According to MACE-MPA-0 (machine-learned potential), a TaMoNiAl(1 1 0) slab (F-43m, #216) (4.3 Å film) has a surface formation energy of 1.8 J/m^2. At the DFT-PBEsol level, a BaSrRhO3(1 0 0) slab (C2/m, #12) (6.5 Å film) shows an electronic density of states near the Fermi level (within about 0.2 eV) of 0.408 states/eV per atom. At the DFT-r2SCAN level, TaO2 (tantalum(IV) oxide) (I4_1/a, #88) shows a formation energy of -2.9 eV atom⁻¹. At the DFT-r2SCAN level, a TiTa(1 0 0) slab (Cmmm, #65) (6.9 Å film) (remark: doubtful: the cells may differ in a second way, such as a distortion that only some of them made, so their differences needn't come from the stated change) shows an electron work function of 4.8 eV. At the DFT-HSE06 level, a NbPd2Al3(1 0 1) slab (P4/mmm, #123) (5.6 Å film) (remark: doubtful) shows an electronic density of states near the Fermi level (within about 0.2 eV) of 0.391 states/eV per atom. According to DFT (LDA), a CaNi3Sb2(1 0 0) slab (C2/m, #12) (21.3 Å film) (remark: doubtful: it includes the strain energy of another functional's geometry) has a surface formation energy of 1.3 J/m^2. At the DFT-r2SCAN level, CaNbBi2O8 (Cmmm) shows a formation energy of -1.9 eV atom⁻¹. According to DFT-r2SCAN, neutral Va(N) (next to 6 Sc) in ordered Sc0.5In0.25Ga0.25N (R3m, #160) (32-atom cell, from the pure elements) has an E_f of 4.8 eV. At the DFT-PBEsol level, the (11-20) surface of In5NP3As (R3m) (4.1 Å film) shows a surface formation energy of 0.4 J/m^2. According to DFT-PBEsol, I substituting for Te in Na3TeF (Pm-3m) (1 in 8) (remark: doubtful) has a substitution energy of 0.9 eV. According to MACE-MPA-0 (machine-learned potential), a Ba4PtAg2(1 1 0) slab (C2/m, #12) (13.5 Å film) has a surface formation energy of 0.4 J/m^2. According to BEEF-vdW, Ti3Ru (Fm-3m, #225) has a formation energy of -0.3 eV atom⁻¹. At the DFT-HSE06 level, K2Na2HgAs2 (R-3m) shows a V/N of 34 Å^3/atom. According to DFT-PBEsol, La2Cu3Si (P63/mmc) has a V/N of 18 Å^3/atom. At the DFT (LDA) level, Bi(Sn) in Ti2Sn (P6_3/mmc, #194) (1 in 12) (remark: doubtful: it includes the strain energy of another functional's geometry) shows a substitution energy of 0.9 eV. At the DFT-HSE06 level, a Cd2ZnSSe2(11-20) slab (P3m1, #156) (4.1 Å film) shows a conduction band minimum below the vacuum level of 3.4 eV. At the DFT-PBEsol level, Ni(Au) in Au2Cu (I4/mmm, #139) (1 in 18) shows a substitution energy of 0.3 eV. At the mBEEF level, the (11-20) surface plane of ZnCN2 (zinc carbodiimide) (R-3m, #166) (9.7 Å film) (remark: doubtful: it includes the strain energy of another functional's geometry) shows a surface formation energy of 0.4 J/m^2. According to DFT-PBEsol, Sc2Ge2Te5 (Cm) has a harmonic mean of the directional hole effective masses of 0.180 m_0, a modulus of rigidity (Hill average) of 28.51 GPa, a Hill-averaged Young's modulus of 70.32 GPa, a VRH Poisson's ratio of 0.233 and a v_L (polycrystal) of 3.762 km s⁻¹. According to DFT-PBEsol, the (110) surface of SrSbS2I (P21/m) (4.2 Å film) has a conduction band minimum below the vacuum level of 3.7 eV. According to optPBE-vdW, Sc3Rh4Ga (R-3m, #166) (remark: doubtful: the average over energy may be far from the value at the Fermi level itself, and can even change the other way) has an electronic density of states near the Fermi level (within about 0.4 eV) of 0.361 states/eV per atom. According to optB86b-vdW, FeMnPtPd2Ni3 (Pm, #6) has a calculated bandgap of 0.0 eV. At the DFT-HSE06 level, S(Se) (site 2 of 2) in MgSe (magnesium selenide) (Pmmn, #59) (2.78% S) shows a calculated widest gap in the density of states around E_F of 3.563 eV and a calculated E_LUMO − E_HOMO of 3.563 eV. Experiment gives undoped MgSe (zincblende, F-43m) a band gap of 4.0 eV. According to TM, BaLaZn2Si2 (P-3m1) (remark: doubtful: it includes the strain energy of another functional's geometry) has a formation energy of -0.5 eV atom⁻¹. At the HISS level, Ca3LaGe2 (Pmc2_1, #26) shows a calculated bandgap of 0.0 eV. At the vdW-DF2 level, an Ag2PdSnF8(1 1 0) slab (P-1, #2) (7.5 Å film) shows an ionization potential (IP) of 7.1 eV. At the r²SCAN+D3(BJ) level, InAlS3 (C2/m) shows a harmonic mean of the directional hole effective masses of 2.138 m_0. At the PET-OMat-S (machine-learned potential) level, WNi4 (I4/m) shows a formation energy of -0.1 eV atom⁻¹. At the BLYP level, MgTiCu4 (P4/mmm, #123) shows an electronic density of states near the Fermi level (within about 0.4 eV) of 0.564 states/eV per atom, a spin polarization near the Fermi level of 9.92 % and a max. atomic spin moment m_s of 0.400 μ_B. At the DFT-HSE06 level, a neutral Ca interstitial in CaNiCu4 (P-6m2) (36-atom cell, from the pure elements) (remark: doubtful: it includes the strain energy of another functional's geometry) shows an E_f of 3.4 eV. At the DFT-HSE06 level, Ca2Mg3Ag (P63/mmc) (remark: doubtful: it includes the strain energy of another functional's geometry) shows a formation energy of -0.2 eV atom⁻¹. According to DFT-r2SCAN, a neutral Al vacancy (site 2 of 3) in ScAlN2 (P4mm) (48-atom cell, from the pure elements) has an E_f of 8.0 eV.